DFT results

AgMgCr4Se8 (space group F-43m) by r²SCAN -> zz component of the Ag electric-field-gradient tensor in its principal axis system 0.00 ×10²¹ V/m², zz component of the Mg electric-field-gradient tensor in its principal axis system 0.00 ×10²¹ V/m², zz component of the Cr electric-field-gradient tensor in its principal axis system -0.82 ×10²¹ V/m², (Vxx − Vyy)/Vzz at the Cr site 0.00, Cr NQCC (absolute value) 2.99 MHz, highest NQR transition frequency for Cr 1.50 MHz
VTeF2 (space group P2/c, no. 13) by r2SCAN+U+rVV10 -> zz component of the F electric-field-gradient tensor in its principal axis system -4.47 ×10²¹ V/m², (Vxx − Vyy)/Vzz at the F site 0.42